Simulation summary

amorphous Al2O3 with 7.2 OH per nm², F atom (in a molecule with no bond to the surface; bonded to H; accepting 2 H bonds from O, donating an H bond to O) of intact adsorbed HF, coverage 0.90 per nm²
functional: HSE06 ΔSCF on r2SCAN+rVV10 geometries
remark: its lab check passed, but had no case like this; one small patch, and a learned potential made the glass; the surface is metastable, as it has a lower form; at best metastable, as a reacted form is lower
binding energy Eb of the fluorine 1s level with respect to the vacuum level of the surface without adsorbates (calibrated to one measured line): 690.31 eV

dried amorphous SiO2, with strained, exposed Si and 1.4 free OH per nm², F atom (bonded to Hf, and to Si of the surface) of intact adsorbed HfF4, coverage 0.69 per nm²
functional: r2SCAN ΔSCF on r2SCAN+rVV10 geometries
remark: its lab check passed, but had no case like this; one small patch, and a learned potential made the glass; the surface is metastable, as it has a lower form; partly dissociated, with a bond stretched by over 18%; at best metastable, as a reacted form is lower
binding energy Eb of the fluorine 1s level with respect to the vacuum level of the surface without adsorbates (calibrated to one measured line): 692.78 eV

clean (-111)-oriented monoclinic HfO2 surface, F atom (in F3Si; bonded to Si, and to Hf of the surface) of reacted SiF4 (split into F3Si (on Hf and O) and F (on Hf)), areal coverage of 0.76 per square nanometer
functional: PBEsol ΔSCF on r2SCAN+rVV10 geometries
remark: its lab check passed, but had no case like this; other products may be lower
binding energy Eb of the fluorine 1s level with respect to the vacuum level of the surface without adsorbates (calibrated to one measured line): 692.90 eV